Within DFT (r2SCAN), a (110) film of YAlSi (about 7 Å thick (on the ordered crystal's own axes), with Ga for the outermost Al) is found to have a calculated band gap of 0.00 eV.
Within MGGAC, Ni2ZnSn2Pb2 in Cm is found to have a calculated band gap of 0.00 eV.
Within hybrid DFT (HSE06), Hg₂Zn₂SeTe₃ in Cm is found to have a calculated band gap of 0.36 eV.
Within DFT (r2SCAN), Zn₂SrRb₂Se₄ in C2/m is found to have a calculated band gap of 2.13 eV.